NV2 in P-31m, no. 162, vacancy-assisted Sb migration, on V's site, paired with a vacancy of V / DFT (r2SCAN) / QTAIM charge of Sb in the ground-state configuration -0.70 e / μ(Sb) in the lowest-energy state 0 μ_B / defect relaxation volume in the ground state 7.2 Å3 / shortest Sb-V distance in the lowest-energy state 2.48 Å / shortest Sb-N distance in the lowest-energy state 2.90 Å
breakdown of CH2C(O)CHC(C)O already adsorbed on rhodium (100) into CH2C(O)CHCO* and adsorbed C / r2SCAN+rVV10//rev-vdW-DF2 (remark: the same calculation in rev-vdW-DF2 missed its lab check) / activation barrier relative to the adsorbed reactant 0.89 eV
3C-CSi, substitutional Ag on the Si site (Ag_Si), 3C polytype, charge -2, spin 1/2, about C3v symmetry, nucleus: Si with 4 C at 1.84 to 1.91 Å, 1.84 Å from the atom with the most spin, mean of 3 alike / r2SCAN on HSE06 geometries / ∫(ρ↑ − ρ↓) dV over the atom's Voronoi cell 0.006 electrons
reaction Ir(hfac)(CO)2* → Ir(hfac)(CO)* + CO* on Ir(211) precovered with 7.7 NH per nm², 1.82 nm² cell, hfac: hexafluoroacetylacetonate / optB88-vdW//rev-vdW-DF2 (remark: the same calculation in rev-vdW-DF2 missed its lab check on clean surfaces' barriers) / TS energy vs. gas-phase reactant -1.72 eV
TiN(001)/monoclinic ZrO2(010)/TiN(001) capacitor with excess oxygen (5.5 atoms/nm²), Ti vacancy (4.3 Å into the electrode from the electrode's outer plane; nearest its centre are N at 2.2 Å, N at 2.2 Å and N at 2.2 Å) in a stack / PBEsol on r2SCAN geometries (remark: atoms' shifts narrowly missed their lab check; one small model of the interface) / initial-state Ti 2p binding energy shift due to the defect, for a single atom 3.0 Å from the defect centre 0.05 eV
AsB in F-43m, no. 216, in shear on (110) along [1-10], other stresses relaxed / DFT (r2SCAN) / shear component of the Cauchy stress at an imposed shear strain of 1.4% 1.55 GPa / shear component of the Cauchy stress at an imposed shear strain of 3.5% 3.87 GPa / shear component of the Cauchy stress at an imposed shear strain of 7% 7.66 GPa / shear component of the Cauchy stress at an imposed shear strain of 10.5% 11.3 GPa / shear component of the Cauchy stress at an imposed shear strain of 14% 14.6 GPa / shear component of the Cauchy stress at an imposed shear strain of 17.5% 17.3 GPa
HfN in Fm-3m, no. 225, in tension along [111], other stresses relaxed / DFT (r2SCAN) / true stress σ at a tensile strain of 15% 47.7 GPa / true stress σ at a tensile strain of 17.5% 55.1 GPa
CdSe in P63mc, S on Se's site at the I2 stacking fault on (0001), charge 0 / r2SCAN (VASP) (remark: not checked against measurements) / segregation energy at the site closest to the fault plane (negative = bound) 0.006 eV / E_seg at the most stable site near the fault, negative for binding 0.001 eV
α-cristobalite SiO2(101) with 4.9 single Si-OH groups per nm², reaction O-Ni(C5H5)* + H2 → O-NiH* + CpH (co-reactant's ligand exchange; following O-H* + NiCp2 → O-Ni(C5H5)* + CpH; the grafted Ni is bonded to one O of the surface), 1.63 nm² cell / r2SCAN+rVV10 (remark: this method missed its lab check on barriers; a spin crossing wasn't calculated) / E_a (relative to the adsorbed state) 0.76 eV / saddle-point energy relative to the separated reactants 0.68 eV / ΔE‡_rev (adsorbed products) 0.73 eV / overall activation energy, largest rise from any state to a later one, with desorption included 1.72 eV
H interstitial in amorphous In-Mg-Zn-O (In:Mg:Zn = 3:1:2), mean over sites / DD-PBE0 (remark: a learned potential made the glass; not checked against measurements) / lowest single-hop oxygen-to-oxygen proton migration barrier, charge +1 0.54 eV
polar orthorhombic (Pca21) Hf0.5Zr0.5O2 with Al on 3.12% of the cation sites and H on 1.56% of the anion sites, stress-free, one quasi-random Zr16Hf15AlO63H cell, uniform polarization reversal with the polar and spacer layers swapping roles / DFT (PBEsol) (remark: not checked against measurements) / reaction energy of polarization switching, E_final − E_initial, without dopant rearrangement 16.1 meV per formula unit / spontaneous polarization P_s (half the switched charge along c) 51.8 μC/cm²
Cl-terminated Ge(100)-(2×1), one Cl per dimer atom, etch step (*Ge)2(*GeCl)GeCl + F(g) → (*Ge)2GeClF + *GeCl• (F• breaking the Ge-Ge dimer bond), 1.28 nm² cell / r2SCAN+rVV10 (remark: this method missed its lab check on barriers; a barrierless path may exist; a lower path may exist; any barrier to the etchant's arrival is left out; its electronic state is in doubt; semilocal DFT tends to lower or remove radicals' barriers; the saddle covers only a later part of the step) / barrier height measured from the initial state of the reaction path 0.20 eV / transition-state energy vs. reactants at infinite separation -2.76 eV
AlN in P6_3mc, no. 186, P replacing N at a mixed edge–screw threading dislocation with an a+c Burgers vector, Burgers vector 1/3⟨11-23⟩, line along [0001], glide plane (1-100), lowest core structure found, one defect per 10.0 Å of line / DFT (r2SCAN) (remark: this method missed its lab check in Si; may not be converged with the cell's size) / E_b to the dislocation (q = 0, E_b > 0 attractive) 2.81 eV / E_b to the dislocation (q = +1, E_b > 0 attractive) 4.27 eV
SiH2Cl2 adsorbed on Si-terminated CoSi2(111) precovered with 2.7 Me-amd per nm², 1.49 nm² cell, Me-amd: N,N'-dimethylacetamidinate / r2SCAN+rVV10//rev-vdW-DF2 (remark: the same calculation in rev-vdW-DF2 missed its lab check on clean surfaces; the layer has a lower arrangement that the search missed) / E_ads (negative if bound) -0.61 eV
TaN in P-6m2, Sc migration by the vacancy mechanism, on Ta's site, paired with a vacancy of Ta / optB86b-vdW on r2SCAN geometries (remark: the same calculation in r2SCAN missed its lab check) / activation energy of diffusion at a fixed vacancy concentration 3.27 eV
a shorted capacitor of polar (Pca21) Hf0.5Zr0.5O2 (001) between Mo(110) electrodes, 8 cation planes thick, ordered alloy, bcc Mo strained to fit the film, abrupt single-domain model, polarization counted from cubic fluorite, with V in place of all the outermost cations and 1/2 O added for each outermost cation at its top interface, at the bottom electrode / PBEsol with a finer k-mesh on r2SCAN+rVV10 geometries (remark: the same calculation in r2SCAN+rVV10 missed its lab check; sensitive to spin; includes any change in the interface's bonding) / change in electron Schottky barrier height on polarization reversal (P away from minus toward the electrode) 0.20 eV
a-InGaZnO (In:Ga:Zn = 2:3:1), O atom (bonded to 1 In and 2 Ga; 3.66 Å from the defect) at interstitial H (charge +1; as a hydroxyl; nearest metals Zn at 2.3 Å, Ga at 2.6 Å, In at 2.6 Å, In at 2.7 Å and Ga at 2.9 Å) / DFT (r2SCAN) (remark: not checked against measurements; a learned potential made the glass; without the cell's charged background, about 0.2 eV higher per unit of positive charge; with the core hole its sign may differ) / ΔE_B(O 1s, initial state) with respect to the pristine-film O average -0.26 eV / initial-state O 1s core-level shift (CLS) from the same atom's binding energy in the pristine structure 0.28 eV
near-interface Si vacancy at nitrided SiO2 on the polar faces of 4H-SiC, 6.4 Å into the 4H-SiC from interface 2, the C face, (000-1), of 4H-SiC against nitrided SiO2, at a site bonded to 4 C / hybrid DFT (HSE06) (remark: one site in one model) / total spin moment in charge state -2 2 μ_B / smallest C-C interatomic distance across the vacant site (charge state -2) 3.33 Å / maximum on-site spin moment from Hirshfeld partitioning, on C, charge state -2 0.54 μ_B
the aqueous cleavage of the Ge-O bond of Ge(GeH3)(OH)2-OGeH3 (a cluster model of germanium's native oxide) by water, 3 further explicit waters, in pure water, associative path / r2SCAN-D4/SMD//B3LYP-D4 (remark: this method missed its lab check) / Gibbs energy of activation at 25 °C taken as the largest increase from the reactants or any preceding minimum 74.3 kJ mol⁻¹ / log10 of the per-bond transition state theory rate in s⁻¹ at 25 °C in pure H2O -0.2
ordered Hf0.5Zr0.5O2 in Pc, no. 7, Sr-Sc pair (Sr_Hf–Sc_Hf), polar orthorhombic phase, Hf and Zr in alternate (001) planes, charge 0, spin 1/2, about C1 symmetry, nucleus: Sc with 7 O at 2.02 to 2.27 Å, part of the defect, 3.75 Å from the atom with the most spin / r2SCAN on HSE06 geometries (remark: transition-metal guests' couplings missed their lab check; a lower, rearranged state exists) / scandium-45 isotropic hyperfine constant -0.07 MHz / b(⁴⁵Sc) (where A_∥ = a + 2b) 0.25 MHz
bulk CdTe (F-43m) in which 1.56% of the tellurium sites are occupied by nitrogen (impurity density 2.3×10²⁰ cm⁻³), periodic array of neutral dopants, at the undoped r2SCAN+rVV10 lattice, no spin-orbit coupling / TASK on r2SCAN geometries (remark: the same calculation in HSE06 missed its lab check) / energy upshift ΔE of the fundamental absorption edge 0.002 eV / optical effective mass of holes m*_opt 0.632 mₑ / bare plasma energy 0.702 eV
m-O2Zr, H-Y pair (H_i–Y_Zr), charge +1, spin 1/2, about C1 symmetry, nucleus: O with 3 Zr at 2.06 to 2.14 Å, 4.96 Å from the atom with the most spin / DD-PBE0 on HSE06 geometries (remark: a lower, rearranged state exists) / isotropic hyperfine interaction with the oxygen-17 nucleus -3.19 MHz / A_dip(¹⁷O) (A∥ = A_iso + 2A_dip) -4.03 MHz / C_Q(¹⁷O) 0.70 MHz / ∫(ρ↑ − ρ↓) dV over the atom's Voronoi cell 0.023 electrons
reaction Mo((CH3)3CN)(N(CH3)2)2* → Mo(N(CH3)2)2* + (CH3)3CN* on Mo/Si-terminated tetragonal MoSi2(110) / optB88-vdW//rev-vdW-DF2 (remark: this method puts whole depositions too far uphill) / reaction energy for separately adsorbed reactants and products -0.54 eV
gallium zinc oxide (amorphous, 1 Ga per 1 Zn), O atom (bonded to 2 Ga and 1 Zn; 2.51 Å from the defect) at an O vacancy holding one H (charge +1; as H on metal; the missing O was bonded to 1 Ga and 2 Zn; nearest metals Zn at 1.6 Å, Zn at 1.9 Å, Ga at 2.8 Å, Ga at 3.2 Å and Ga at 3.4 Å) / LAK on r2SCAN geometries (remark: such values missed their lab check; a learned potential made the glass; includes a lasting rearrangement of the glass) / ¹⁷O QCC (C_Q) 4.14 MHz